First-principles data

Compound & Symmetry & Case & Theory & Remark & Result \\
\hline
Al(CH3)2Cl2 on the Al/Sc-terminated (111) surface of Al3Sc & - & - & RPBE//rev-vdW-DF2 & the same calculation in rev-vdW-DF2 missed its lab check; some starts fell apart, so it may be short-lived & formation energy (against Al(s), CH4(g), HCl(g) and H2(g)) -1.40 eV \\
monoclinic Hf0.5Zr0.5O2, space group P21/c, with Ti substituted on 6.25% of the cation sublattice & - & in-plane lattice fixed to the polar phase's (001) plane at 0% biaxial strain, most stable orientation of this phase, one Hf15Zr15Ti2O64 special quasirandom structure & r2SCAN+rVV10 & not checked against measurements & energy relative to the polar Pca21 film -36.7 meV per formula unit \\
elementary step CH3CC* + O* → CH2CC* + OH* on Ni(111) & - & - & rev-vdW-DF2 & not checked against measurements & reaction energy (each species adsorbed separately) 0.41 eV \\
diamond cubic Si & Fd-3m & B on Si's site next to Ga on Si's site, charge -1, spin 1/2, about C3v symmetry, nucleus: Si with 4 Si at 2.36 Å, 6.47 Å from the atom with the most spin, mean of 3 alike & r2SCAN on HSE06 geometries & probably depends on the cell's size & net spin on the atom (in its Voronoi cell) 0.011 electrons \\